DFT results

| Compound | Symmetry | Functional | Compression modulus [GPa] | experiment |
|---|---|---|---|---|
| LaSnO | P4/nmm | r2SCAN+rVV10 | 70 | - |
| kappa-phase Hf9Mo4Si | - | DFT (r2SCAN) | 145 | - |
| BiTi2O6 | P-31m | DFT (r2SCAN) | 171 | - |
| La2Rh2In | P4/mbm | r2SCAN+rVV10 | 90 | - |
| V6O13 | C2/m | r2SCAN+U | 177 | - |
| cubic tantalum(III) nitride | - | DFT (r2SCAN) | 354 | TaN (phase not stated): bulk modulus = 288 GPa |
| Cr4OsGaC2 | P-6m2 | DFT (PBEsol) | 265 | - |
| Zr9W4B | P63/mmc | DFT (r2SCAN) | 143 | - |
| ZnAlAsS | Pmm2 | DFT (r2SCAN) | 73 | - |
| Hf6BeSb2 | P-62m | r2SCAN+rVV10 | 130 | - |
| Pd3Ag5 | Cmmm | DFT (r2SCAN) | 130 | - |
| chalcopyrite zinc tin diarsenide | I-42d | DFT (r2SCAN) | 62 | - |
| Rb2Ba6Sb5HO | I4/mcm | r2SCAN+rVV10 | 28 | - |
| Er2Rh2Al | Immm | DFT (r2SCAN) | 118 | - |
| Ag16Hg7PdGe8O32 | P1 | DFT (r2SCAN) | 58 | - |
| CaLa2SnN | P4/mmm | r2SCAN+rVV10 | 73 | - |
| HfTi2N3 | C2/m | DFT (r2SCAN) | 271 | - |
| KLiS | P4/nmm | r2SCAN+rVV10 | 32 | - |
| Ta2Sb4O11 | P-1 | DFT (r2SCAN) | 57 | - |
| MgPtO3 | R3c | DFT (r2SCAN) | 201 | - |
| Ca2NdSbO6 | P21/c | DFT (r2SCAN) | 139 | - |
| La4Ni2Ru | I-42d | r2SCAN+rVV10 | 55 | - |
| tetraboron carbide | Cm | r2SCAN+rVV10 | 248 | B4C (R-3m): bulk modulus = 253.7 GPa (298 K) |
| YZrRu2 | P4/mmm | DFT (PBEsol) | 159 | - |